| Compound | Space group | Case | Theory | Remark | E$_{form}$ [eV atom⁻¹] |
|---|---|---|---|---|---|
| PbAl$_{2}$HfO$_{6}$ | Imm2, No. 44 | - | MACE-MPA-0 (machine-learned potential) | - | -2.75 |
| NbSi$_{3}$C$_{4}$ | P3m1, No. 156 | - | PET-MAD-S 1.6 (machine-learned potential) | - | -0.15 |
| Li2SbNbO6 | R3 | - | DFT (LDA) | - | -2.43 |
| MoCr$_{6}$Co | P$\bar{6}$m2, No. 187 | - | DFT (PBE) | doubtful: it includes the strain energy of another functional's geometry | 0.41 |
| SnSi$_{5}$Ge$_{6}$ | Cm, No. 8 | - | AM05 | doubtful: it includes the strain energy of another functional's geometry | 0.04 |
| Lu$_{2}$CuGa$_{8}$ | P4/mmm, No. 123 | - | PET-OMat-S (machine-learned potential) | - | -0.37 |
| BaCdAsF | P4/nmm, No. 129 | - | DFT (PBE) | doubtful: it includes the strain energy of another functional's geometry | -1.98 |
| HfSn$_{3}$O$_{6}$ | P4/mmm, No. 123 | - | DFT (r2SCAN) | doubtful: it includes the strain energy of another functional's geometry | -2.02 |
| Pt$_{2}$GaAl$_{2}$ | P3m1, No. 156 | - | DFT (PBE) | - | -0.86 |
| In$_{2}$GaAlO$_{6}$ | R3, No. 146 | - | DFT (LDA) | doubtful: it includes the strain energy of another functional's geometry | -2.32 |
| Ga$_{4}$Te$_{2}$SeS | P3m1, No. 156 | - | DFT (LDA) | doubtful: it includes the strain energy of another functional's geometry | -0.43 |
| ZrNbSe4 | P-3m1 | - | PET-MAD-S 1.6 (machine-learned potential) | doubtful: it includes the strain energy of another functional's geometry | -1.21 |
| ScB$_{7}$P$_{8}$ | Imm2, No. 44 | - | PBE+D3(BJ) | - | 0.27 |
| BaYNiO$_{4}$ | Pnma, No. 62 | - | PBE+U | - | -2.66 |
| WMoO$_{6}$ | P4/mmm, No. 123 | - | DFT (PBE) | - | -2.01 |
| Sn$_{4}$S$_{5}$Se$_{3}$ | Cm, No. 8 | 54% unlike-species pairs, Cm ordering | PET-OMAD-S (machine-learned potential) | doubtful: it includes the strain energy of another functional's geometry | -0.39 |